Simulation summary

When Sc2AsPO8 [I-4m2] is calculated with HSEsol (remark: doubtful: it includes the strain energy of another functional's geometry), the ΔH_mix relative to ScPO4 (I41/amd) and ScAsO4 (I41/amd) is 5.460 meV/atom.